Relaxed structures from a DFT study of C on Hf's site near the interface of monoclinic HfO2(001) on amorphous SiO2

They can include metastable forms and reference structures, such as a clean host or a free molecule. Learned potentials proposed many of the starting structures, and made any amorphous part.

A periodic cell (CHf49O178Si39, charge +3, net moment 1 μB), relaxed in r2SCAN:
267
Lattice="11.4649 0 0 0.1224 11.5557 0 0 0 26.6217" pbc="T T T"
O 10.588 1.864 0.015
O 0.667 4.079 0.036
O 3.554 11.306 0.036
O 6.334 4.075 0.13
O 7.987 8.801 0.081
O 1.213 6.624 0.151
C 4.411 6.177 0.266
O 3.054 8.675 0.278
O 5.474 6.858 0.438
O 9.732 5.258 0.521
O 0.679 9.249 0.528
O 2.879 2.254 0.571
Hf 5.8 11.292 0.586
O 7.569 0.097 0.712
Hf 10.019 8.976 0.978
O 4.006 5.315 1.089
Hf 0.832 2.244 1.213
Hf 4.8 3.187 1.239
Hf 7.883 4.458 1.184
Hf 9.233 0.764 1.391
Hf 0.213 5.569 1.598
Hf 6.817 7.922 1.598
Hf 2.458 10.2 1.589
O 1.187 0.331 1.764
O 8.367 2.656 1.755
O 5.794 9.612 1.788
O 10.7 7.359 2.013
O 5.492 1.5 2.326
O 7.759 6.153 2.364
O 10.167 10.645 2.432
O 0.944 3.763 2.556
O 3.19 8.5 2.596
O 8.558 8.636 2.65
O 10.825 1.756 2.704
O 6.326 4.034 2.695
O 3.925 11.029 2.774
O 1.681 6.203 2.907
O 3.594 3.059 3.054
O 10.319 5.107 3.202
O 8.203 0.575 3.285
O 1.271 9.786 3.329
O 5.841 7.538 3.354
Hf 7.14 2.279 3.62
Hf 0.209 0.025 3.678
Hf 9.483 6.958 3.685
Hf 4.862 9.366 3.72
Hf 3.981 1.181 3.941
Hf 2.517 4.622 3.855
Hf 10.813 3.355 4.148
Hf 6.285 5.664 4.11
Hf 1.721 7.922 4.141
Hf 8.678 10.297 4.078
O 1.949 0.888 4.339
O 4.292 5.396 4.428
O 6.655 10.029 4.394
O 8.835 3.055 4.468
O 11.201 7.55 4.572
O 5.846 1.331 4.979
O 1.258 3.654 5.137
O 8.195 5.931 5.051
O 3.635 8.258 5.093
O 10.553 10.553 5.061
O 11.154 1.472 5.324
O 6.572 3.795 5.318
O 8.932 8.391 5.329
O 4.369 10.732 5.327
O 2.05 6.08 5.466
O 3.578 2.155 5.802
O 8.268 11.287 5.896
O 10.465 4.395 5.95
O 5.943 6.614 5.974
O 1.356 8.927 5.962
Hf 1.592 1.742 6.279
Hf 8.448 4.07 6.318
Hf 6.262 10.971 6.269
Hf 3.936 6.368 6.363
Hf 10.82 8.629 6.351
Hf 9.883 0.423 6.704
Hf 5.317 2.766 6.681
Hf 3.11 9.665 6.721
Hf 0.724 5.072 6.828
Hf 7.677 7.357 6.752
O 2.121 11.446 7.003
O 8.947 2.247 7.095
O 4.365 4.552 7.123
O 6.68 9.127 7.058
O 11.294 6.867 7.247
O 6.191 1.055 7.611
O 1.636 3.351 7.707
O 8.548 5.665 7.732
O 3.986 7.959 7.725
O 10.874 10.28 7.655
O 0.084 1.294 7.936
O 4.764 10.525 7.916
O 6.989 3.637 7.954
O 9.321 8.211 7.998
O 2.431 5.913 8.053
O 8.809 0.097 8.492
O 4.252 2.424 8.49
O 11.141 4.715 8.647
O 6.63 7.038 8.645
O 2.041 9.321 8.575
Hf 7.896 1.887 8.881
Hf 5.647 8.814 8.921
Hf 1.065 11.121 8.875
Hf 3.311 4.197 8.954
Hf 10.2 6.537 9.074
Hf 4.681 0.604 9.262
Hf 9.362 9.844 9.344
Hf 0.14 2.88 9.372
Hf 7.082 5.214 9.41
Hf 2.453 7.518 9.428
O 2.684 0.279 9.634
O 7.371 9.564 9.684
O 5.065 4.897 9.843
O 9.617 2.445 9.857
O 0.486 7.131 9.933
O 6.569 0.86 10.219
O 11.261 10.116 10.226
O 2.03 3.141 10.29
O 8.949 5.382 10.369
O 4.378 7.745 10.38
O 0.446 0.989 10.537
O 7.309 3.309 10.502
O 5.128 10.236 10.496
O 2.778 5.59 10.635
O 9.618 7.96 10.693
O 4.3 1.597 11.07
O 8.953 10.993 11.096
O 2.074 8.77 11.194
O 11.26 3.805 11.291
Hf 2.303 1.18 11.526
O 6.693 6.119 11.501
Hf 9.199 3.654 11.584
Hf 4.696 5.913 11.622
Hf 7.055 10.507 11.566
Hf 11.452 8.363 11.706
Hf 10.592 0.052 11.848
Hf 6.113 2.222 11.77
Hf 3.945 9.456 11.935
Hf 1.597 4.504 11.982
O 7.463 8.792 12.343
O 2.965 11.063 12.274
Hf 8.342 7.068 12.404
O 4.955 3.85 12.477
O 1.516 7.219 12.592
O 10.892 9.909 12.746
O 9.614 1.692 12.804
O 7.187 0.711 12.853
O 2.522 2.856 12.875
O 7.589 3.12 13.016
O 4.107 7.695 13.024
O 9.399 4.968 13.069
O 5.443 10.528 13.065
O 0.674 0.643 13.163
O 3.214 5.438 13.204
O 10.422 7.17 13.15
O 0.571 5.103 13.542
O 4.75 1.578 13.632
Si 8.214 1.753 13.646
Si 3.991 3.074 13.57
Si 2.776 6.941 13.62
Si 10.589 5.69 13.916
Si 5.037 0.034 14.268
O 1.585 9.812 14.265
O 8.019 6.942 14.362
Si 0.82 11.277 14.495
O 3.919 3.613 15.041
O 2.372 7.404 15.104
O 3.94 10.967 15.08
O 10.816 10.989 15.166
O 8.164 1.735 15.261
O 6.164 0.225 15.386
O 10.461 5.406 15.502
Si 1.608 8.779 15.536
O 8.969 9.072 15.602
O 1.565 0.434 15.687
Si 8.184 7.649 15.8
O 11.525 8.533 15.887
Si 10.381 9.69 16.057
Si 6.883 1.383 16.25
Si 2.905 11.105 16.307
O 6.735 7.924 16.431
O 5.929 2.689 16.47
Si 4.562 3.579 16.52
O 2.394 9.602 16.699
O 4.786 5.128 16.898
O 8.946 6.78 16.965
Si 10.218 5.789 17.067
O 3.413 2.942 17.454
O 3.433 0.298 17.564
O 11.524 6.559 17.637
O 4.518 7.729 17.629
O 10.349 10.104 17.604
O 7.275 0.768 17.686
Si 6.007 8.387 17.781
O 6.204 9.982 17.894
Si 4.152 6.177 17.968
O 2.565 5.985 18.081
O 10.015 4.56 18.157
Si 3.037 1.664 18.353
O 1.479 1.596 18.744
Si 7.051 11.096 18.719
Si 1.153 6.284 18.784
Si 10.074 10.446 19.145
O 6.58 7.805 19.195
O 8.465 10.582 19.342
O 4.859 5.799 19.375
O 10.741 0.244 19.512
Si 10.685 4.257 19.643
O 3.968 1.755 19.651
O 0.643 5.039 19.682
O 1.293 7.576 19.733
Si 0.37 1.353 19.904
O 6.07 11.534 19.925
O 10.99 2.72 20.028
Si 6.101 6.548 20.079
O 10.721 9.281 20.102
O 7.361 5.571 20.25
O 1.823 9.986 20.515
Si 0.724 8.791 20.586
Si 4.811 0.84 20.664
O 9.738 4.788 20.857
O 1.179 0.857 21.266
Si 8.277 5.036 21.46
O 3.842 11.484 21.478
O 5.602 1.859 21.614
O 5.549 6.934 21.566
Si 2.267 11.127 21.581
O 7.56 3.678 22.016
O 4.966 4.364 22.196
O 0.667 8.325 22.182
Si 6.073 3.166 22.381
Si 4.977 5.917 22.678
O 8.297 6.133 22.683
O 2.001 10.415 23.075
O 3.532 6.497 23.158
Si 1.068 9.152 23.489
O 6.126 2.666 23.937
O 5.968 5.92 23.959
Si 7.436 6.574 23.986
O 7.253 8.158 24.193
O 10.43 0.588 24.281
O 0.127 2.991 24.363
O 1.793 5.117 24.447
O 11.286 9.648 24.353
Si 2.715 6.412 24.52
O 8.649 10.254 24.46
O 3.644 1.615 24.643
O 10.72 5.422 24.74
O 1.816 7.971 24.658
Si 10.136 10.681 24.872
Si 5.024 2.415 25.035
Si 11.28 1.623 25.149
Si 0.469 4.418 25.065
Si 7.482 9.394 25.208
O 8.177 5.99 25.325
O 6.16 10.246 25.554
O 1.262 1.033 25.681
O 4.435 3.812 25.687
Si 9.73 6.174 25.767
O 3.763 6.44 25.765
Si 2.869 1.108 25.987
O 10.17 7.683 26.011
O 5.464 1.651 26.396
Si 1.593 8.12 26.453
O 10.13 10.776 26.492

A periodic cell (CHf49O178Si39, charge +4), relaxed in r2SCAN:
267
Lattice="11.4649 0 0 0.1224 11.5557 0 0 0 26.6217" pbc="T T T"
O 0.662 4.078 0.036
O 6.148 4.097 0.005
O 3.624 11.402 0.031
O 1.207 6.662 0.131
O 2.967 8.839 0.09
O 7.965 8.804 0.088
C 4.34 6.159 0.299
O 5.416 6.819 0.503
Hf 5.773 11.207 0.53
O 2.901 2.332 0.598
O 9.736 5.211 0.551
O 0.606 9.231 0.553
O 7.538 0.081 0.727
Hf 10.006 8.979 0.982
Hf 7.847 4.508 1.055
O 3.921 5.269 1.088
Hf 0.817 2.234 1.214
Hf 9.206 0.771 1.357
Hf 4.731 3.119 1.403
O 8.32 2.723 1.65
Hf 0.254 5.589 1.596
Hf 6.808 7.915 1.601
Hf 2.47 10.127 1.592
O 1.221 0.337 1.758
O 5.763 9.58 1.767
O 10.674 7.338 1.989
O 7.767 6.108 2.301
O 5.475 1.504 2.396
O 10.124 10.665 2.412
O 0.971 3.76 2.559
O 6.298 4.051 2.622
O 10.807 1.771 2.675
O 3.208 8.521 2.707
O 8.546 8.623 2.655
O 3.932 11.032 2.763
O 1.685 6.223 2.918
O 3.585 3.036 3.129
O 10.375 5.125 3.228
O 8.206 0.622 3.277
O 1.195 9.782 3.299
O 5.887 7.537 3.382
Hf 0.204 0.011 3.642
Hf 7.131 2.297 3.614
Hf 9.521 6.963 3.682
Hf 4.802 9.33 3.715
Hf 2.505 4.647 3.872
Hf 3.975 1.104 3.999
Hf 10.827 3.355 4.131
Hf 6.289 5.66 4.098
Hf 1.796 7.971 4.128
Hf 8.654 10.311 4.06
O 1.938 0.868 4.361
O 8.835 3.091 4.426
O 4.298 5.407 4.419
O 6.644 10.062 4.377
O 11.22 7.583 4.553
O 5.864 1.331 5.002
O 8.199 5.933 5.027
O 1.265 3.645 5.149
O 10.543 10.558 5.052
O 3.684 8.239 5.201
O 11.142 1.478 5.31
O 6.565 3.787 5.283
O 8.934 8.396 5.327
O 4.342 10.738 5.33
O 2.061 6.069 5.476
O 3.58 2.09 5.868
O 8.268 11.284 5.896
O 10.469 4.386 5.955
O 5.961 6.573 5.993
O 1.381 8.937 5.985
Hf 6.269 10.967 6.245
Hf 1.58 1.722 6.279
Hf 8.453 4.079 6.285
Hf 10.838 8.636 6.32
Hf 3.951 6.374 6.366
Hf 9.89 0.427 6.676
Hf 5.324 2.758 6.676
Hf 7.689 7.365 6.73
Hf 0.726 5.066 6.815
Hf 3.127 9.655 6.761
O 6.664 9.115 7.048
O 2.096 11.415 7.015
O 8.935 2.249 7.066
O 4.342 4.529 7.111
O 11.299 6.865 7.238
O 6.197 1.048 7.618
O 1.643 3.347 7.717
O 8.554 5.672 7.712
O 10.886 10.285 7.655
O 3.988 7.932 7.786
O 0.078 1.3 7.928
O 6.991 3.649 7.93
O 4.77 10.522 7.921
O 9.331 8.218 7.99
O 2.427 5.913 8.06
O 8.822 0.113 8.479
O 4.313 2.446 8.536
O 11.16 4.723 8.659
O 6.647 7.049 8.663
O 2.086 9.322 8.703
Hf 7.897 1.895 8.855
Hf 3.31 4.172 8.938
Hf 5.661 8.815 8.918
Hf 1.069 11.118 8.873
Hf 10.203 6.538 9.049
Hf 4.696 0.598 9.256
Hf 9.372 9.866 9.303
Hf 0.143 2.871 9.359
Hf 7.089 5.213 9.376
Hf 2.455 7.455 9.418
O 2.685 0.357 9.575
O 7.388 9.599 9.654
O 9.615 2.454 9.848
O 5.054 4.93 9.831
O 0.47 7.18 9.95
O 6.585 0.872 10.222
O 11.267 10.094 10.242
O 2.043 3.104 10.293
O 8.949 5.372 10.331
O 4.352 7.772 10.438
O 0.445 0.979 10.525
O 7.297 3.321 10.486
O 5.161 10.243 10.491
O 2.746 5.576 10.64
O 9.558 7.964 10.697
O 4.314 1.532 11.115
O 8.972 11.014 11.073
O 11.266 3.766 11.304
Hf 2.313 1.145 11.505
O 6.687 6.104 11.518
O 2.065 8.481 11.529
Hf 7.084 10.546 11.531
Hf 9.195 3.674 11.561
Hf 4.702 5.896 11.609
Hf 11.298 8.404 11.699
Hf 6.121 2.234 11.764
Hf 10.589 0.095 11.852
Hf 1.603 4.44 11.969
Hf 4.073 9.448 11.987
O 2.856 10.898 12.065
O 7.378 8.801 12.316
Hf 8.279 7.086 12.431
O 4.931 3.847 12.468
O 1.624 7.442 12.488
O 9.625 1.709 12.819
O 10.834 9.95 12.759
O 7.198 0.73 12.851
O 2.524 2.823 12.896
O 7.602 3.14 13.004
O 9.416 5.018 13.023
O 4.164 7.694 13.102
O 5.442 10.574 13.062
O 0.713 0.638 13.151
O 3.176 5.464 13.174
O 10.38 7.248 13.184
O 0.603 5.302 13.421
Si 3.992 3.066 13.586
O 4.764 1.589 13.666
Si 8.22 1.774 13.651
Si 2.828 6.956 13.652
Si 10.594 5.743 13.883
Si 5.053 0.053 14.298
O 1.56 9.818 14.264
O 7.969 6.955 14.374
Si 0.815 11.29 14.5
O 3.93 3.661 15.036
O 2.286 7.393 15.084
O 3.928 10.976 15.053
O 10.8 11.024 15.151
O 8.158 1.751 15.263
O 6.182 0.208 15.407
O 10.489 5.388 15.454
Si 1.571 8.794 15.541
O 8.949 9.092 15.565
O 1.563 0.432 15.694
Si 8.185 7.662 15.811
O 11.494 8.573 15.909
Si 10.344 9.73 16.045
Si 6.889 1.386 16.264
Si 2.908 11.103 16.305
O 5.918 2.678 16.459
Si 4.562 3.581 16.527
O 6.76 7.92 16.49
O 2.407 9.593 16.683
O 4.816 5.116 16.933
O 9.003 6.792 16.928
Si 10.258 5.779 17.029
O 3.402 2.929 17.435
O 3.452 0.294 17.552
O 0.125 6.519 17.567
O 10.28 10.162 17.58
O 7.276 0.777 17.701
O 4.531 7.718 17.654
Si 6.009 8.395 17.825
O 6.187 9.995 17.906
Si 4.183 6.165 18.006
O 10.028 4.569 18.133
O 2.601 5.954 18.105
Si 3.033 1.654 18.347
O 1.474 1.557 18.723
Si 7.035 11.107 18.734
Si 1.173 6.271 18.765
Si 10.043 10.456 19.138
O 6.569 7.84 19.253
O 4.892 5.8 19.414
O 8.439 10.585 19.365
O 10.72 0.241 19.518
Si 10.69 4.256 19.624
O 3.955 1.76 19.65
O 0.641 5.046 19.673
O 1.284 7.584 19.684
Si 0.362 1.343 19.889
O 6.055 11.553 19.934
O 10.998 2.719 19.99
O 10.692 9.26 20.048
Si 6.119 6.566 20.129
O 7.398 5.615 20.287
Si 0.694 8.784 20.544
O 1.783 9.987 20.477
Si 4.776 0.831 20.671
O 9.749 4.768 20.851
O 1.164 0.856 21.256
Si 8.293 4.997 21.469
O 3.809 11.457 21.457
O 5.567 6.913 21.625
Si 2.232 11.11 21.56
O 5.538 1.825 21.67
O 7.56 3.615 21.944
O 0.617 8.315 22.133
O 4.989 4.333 22.266
Si 6.091 3.125 22.385
Si 4.978 5.895 22.725
O 8.312 6.011 22.767
O 1.964 10.387 23.044
O 3.531 6.47 23.184
Si 1.036 9.117 23.452
O 6.248 2.617 23.946
O 5.954 5.899 24.021
Si 7.441 6.497 24.041
O 7.329 8.085 24.219
O 10.476 0.561 24.267
O 0.108 2.991 24.349
O 11.272 9.612 24.35
O 8.651 10.242 24.438
O 1.788 5.094 24.451
Si 2.673 6.418 24.526
O 1.747 7.926 24.59
O 3.709 1.833 24.719
O 10.697 5.406 24.754
Si 10.139 10.666 24.858
Si 11.301 1.617 25.134
Si 5.189 2.395 25.088
Si 0.459 4.407 25.065
Si 7.505 9.362 25.192
O 8.139 5.884 25.422
O 6.164 10.207 25.494
O 1.313 1.101 25.68
O 4.965 3.934 25.812
Si 9.724 6.141 25.8
O 3.725 6.435 25.784
Si 2.913 1.196 26.008
O 10.107 7.66 26.009
Si 1.561 8.174 26.406
O 5.545 1.652 26.465
O 10.098 10.778 26.476
O 10.592 1.843 26.615

A periodic cell (CHf49O178Si39, charge +1, net moment 1 μB), relaxed in r2SCAN:
267
Lattice="11.4649 0 0 0.1224 11.5557 0 0 0 26.6217" pbc="T T T"
O 10.537 1.843 0.124
O 0.569 4.059 0.112
O 1.177 6.692 0.113
O 2.969 8.766 0.118
O 7.915 8.776 0.091
O 3.554 11.398 0.095
O 9.765 5.342 0.39
C 4.414 6.097 0.42
O 2.862 2.351 0.545
O 6.521 4.229 0.609
O 0.628 9.237 0.563
O 7.466 0.216 0.67
O 5.384 6.86 0.668
Hf 5.684 11.336 0.692
Hf 10.069 8.985 0.964
O 4.024 5.165 1.199
Hf 0.818 2.22 1.273
Hf 9.165 0.719 1.405
Hf 4.829 3.147 1.389
Hf 8.331 4.512 1.525
Hf 0.286 5.638 1.548
Hf 2.45 10.057 1.562
Hf 6.823 7.952 1.667
O 1.224 0.318 1.781
O 8.418 2.608 1.902
O 5.855 9.657 1.861
O 10.643 7.305 2.013
O 5.509 1.478 2.369
O 10.129 10.641 2.42
O 7.744 6.186 2.485
O 0.931 3.777 2.607
O 3.229 8.518 2.737
O 8.57 8.622 2.703
O 3.951 11.039 2.74
O 10.833 1.724 2.752
O 6.337 4.012 2.793
O 1.685 6.196 2.926
O 10.076 4.948 2.995
O 3.589 3.007 3.108
O 8.144 0.514 3.301
O 1.17 9.732 3.279
O 5.854 7.561 3.442
Hf 7.162 2.231 3.701
Hf 9.487 6.963 3.724
Hf 0.347 11.533 3.661
Hf 4.802 9.353 3.752
Hf 2.517 4.614 3.885
Hf 3.963 1.105 4.002
Hf 1.807 7.955 4.135
Hf 8.662 10.27 4.119
Hf 10.825 3.318 4.165
Hf 6.273 5.704 4.188
O 1.943 0.84 4.386
O 8.844 2.996 4.541
O 4.294 5.382 4.467
O 6.656 10.012 4.463
O 11.222 7.492 4.573
O 5.84 1.31 5.027
O 8.206 5.927 5.103
O 10.542 10.556 5.066
O 1.259 3.64 5.159
O 3.677 8.231 5.227
O 4.344 10.752 5.334
O 11.152 1.484 5.352
O 6.585 3.782 5.361
O 8.953 8.377 5.361
O 2.064 6.063 5.487
O 3.571 2.139 5.841
O 10.467 4.457 5.896
O 1.362 8.98 5.912
O 8.267 11.302 5.93
O 5.95 6.591 6.047
Hf 1.587 1.73 6.314
Hf 10.857 8.617 6.346
Hf 6.265 10.951 6.295
Hf 8.458 4.063 6.357
Hf 3.923 6.368 6.427
Hf 9.895 0.414 6.725
Hf 5.306 2.755 6.723
Hf 0.734 5.072 6.844
Hf 7.696 7.349 6.804
Hf 3.111 9.649 6.766
O 2.145 11.452 7.038
O 8.982 2.256 7.143
O 6.703 9.117 7.101
O 4.374 4.54 7.16
O 11.323 6.876 7.272
O 6.197 1.048 7.647
O 1.632 3.348 7.728
O 10.875 10.268 7.65
O 8.566 5.652 7.772
O 3.996 7.947 7.807
O 4.774 10.512 7.932
O 0.095 1.278 7.96
O 7 3.626 7.988
O 9.335 8.194 8.029
O 2.436 5.907 8.077
O 8.817 0.084 8.519
O 4.242 2.412 8.515
O 1.993 9.292 8.509
O 11.116 4.699 8.626
O 6.657 7.031 8.685
Hf 7.906 1.876 8.912
Hf 1.081 11.107 8.894
Hf 3.317 4.205 9
Hf 5.662 8.806 8.964
Hf 10.214 6.529 9.098
Hf 4.694 0.594 9.292
Hf 0.15 2.885 9.395
Hf 9.375 9.831 9.368
Hf 7.089 5.205 9.455
Hf 2.488 7.554 9.487
O 2.699 0.243 9.675
O 7.386 9.539 9.726
O 9.628 2.429 9.883
O 5.087 4.878 9.875
O 0.521 7.088 9.947
O 11.257 10.129 10.213
O 6.582 0.842 10.25
O 2.017 3.176 10.314
O 8.957 5.386 10.413
O 4.431 7.734 10.412
O 7.327 3.293 10.537
O 5.128 10.234 10.52
O 0.455 0.992 10.555
O 2.83 5.603 10.66
O 9.681 7.933 10.721
O 4.309 1.628 11.066
O 2.109 8.846 11.12
O 8.961 10.962 11.135
O 11.246 3.866 11.267
Hf 2.308 1.206 11.545
O 6.709 6.108 11.52
Hf 9.208 3.624 11.609
Hf 7.054 10.464 11.611
Hf 4.702 5.914 11.658
Hf 0.111 8.257 11.729
Hf 6.122 2.195 11.803
Hf 10.742 11.541 11.845
Hf 3.859 9.464 11.922
Hf 1.551 4.588 12.051
Hf 8.4 7.028 12.387
O 7.517 8.759 12.366
O 3.03 11.145 12.363
O 5 3.849 12.503
O 1.461 6.889 12.595
O 10.982 9.838 12.721
O 9.632 1.661 12.807
O 7.205 0.671 12.883
O 2.532 2.884 12.858
O 4.014 7.701 13.014
O 7.598 3.075 13.053
O 9.348 4.934 13.106
O 5.462 10.502 13.095
O 0.691 0.654 13.151
O 10.472 7.072 13.157
O 3.279 5.388 13.292
O 4.766 1.583 13.612
Si 3.989 3.092 13.561
Si 2.717 6.884 13.612
Si 8.241 1.709 13.659
O 0.47 4.78 13.664
Si 10.586 5.594 13.942
Si 5.029 0.037 14.257
O 1.6 9.823 14.264
O 8.054 6.933 14.356
Si 0.833 11.291 14.476
O 3.878 3.509 15.072
O 2.314 7.407 15.09
O 3.933 10.994 15.093
O 10.794 11.026 15.077
O 8.195 1.687 15.281
O 6.134 0.254 15.401
O 10.424 5.442 15.541
Si 1.598 8.796 15.537
O 8.944 9.117 15.554
O 1.54 0.429 15.704
Si 8.191 7.675 15.767
O 11.507 8.612 15.903
Si 10.347 9.759 16.004
Si 6.886 1.394 16.25
Si 2.901 11.121 16.316
O 5.991 2.747 16.45
O 6.725 7.89 16.386
Si 4.597 3.594 16.504
O 2.4 9.611 16.702
O 4.77 5.175 16.781
O 8.961 6.882 16.984
Si 10.221 5.879 17.08
O 3.519 2.99 17.534
O 10.267 10.268 17.52
O 3.434 0.331 17.565
O 11.525 6.656 17.639
O 4.525 7.744 17.612
O 7.219 0.788 17.711
Si 6.036 8.347 17.757
Si 4.139 6.186 17.888
O 6.291 9.93 17.863
O 2.552 6.031 18.015
O 10.025 4.65 18.162
Si 3.08 1.695 18.377
O 1.506 1.686 18.702
Si 7.042 11.083 18.718
Si 1.176 6.389 18.767
Si 10.08 10.549 19.085
O 6.587 7.716 19.165
O 4.845 5.726 19.271
O 8.476 10.656 19.362
O 10.749 0.347 19.457
Si 10.719 4.356 19.629
O 3.986 1.737 19.697
O 0.667 5.151 19.678
O 1.368 7.695 19.682
Si 0.388 1.449 19.855
O 5.978 11.4 19.893
O 11.014 2.817 19.983
Si 6.065 6.455 20.025
O 10.77 9.361 19.959
O 7.294 5.439 20.233
Si 0.757 8.908 20.534
O 1.841 10.126 20.476
Si 4.834 0.8 20.689
O 9.767 4.881 20.83
O 1.191 1.001 21.217
Si 8.303 5.06 21.436
O 5.834 1.754 21.517
O 5.445 6.838 21.493
O 3.701 0.009 21.572
Si 2.219 11.244 21.601
O 7.73 3.67 22.104
O 5.16 4.215 22.056
O 0.609 8.476 22.096
Si 6.252 3.044 22.356
O 8.304 6.299 22.509
Si 5.072 5.739 22.609
O 1.774 10.618 23.053
O 3.645 5.918 23.325
Si 0.836 9.32 23.46
O 6.117 5.843 23.84
O 6.14 2.515 23.9
Si 7.494 6.667 23.87
O 10.863 9.811 24.005
O 7.157 8.209 24.191
O 10.207 0.711 24.36
O 11.361 3.012 24.442
O 8.35 10.426 24.526
O 3.611 1.558 24.637
O 1.933 4.647 24.618
O 1.442 8.393 24.634
Si 3.413 5.184 24.739
O 10.915 5.55 24.703
Si 9.883 10.769 24.825
Si 4.943 2.457 24.947
Si 0.454 4.37 25.127
O 8.318 6.05 25.11
Si 11.162 1.636 25.23
O 4.406 3.978 25.172
Si 7.317 9.418 25.274
Si 9.818 6.272 25.642
O 1.199 1.102 25.707
O 5.983 10.209 25.694
O 3.794 6.294 25.904
O 10.166 7.786 25.949
Si 2.824 1.152 26.006
Si 1.552 8.199 26.249
O 5.392 1.892 26.41
O 10.018 10.762 26.454
